First-principles data

When Ca2IrRhZn4 (space group Amm2) is calculated with DFT (PBEsol), the electronic DOS in a window of about ±0.4 eV centered on the Fermi energy is 0.428 states/eV per atom and the highest Γ-point phonon frequency of the simulation cell is 216.2 cm-1.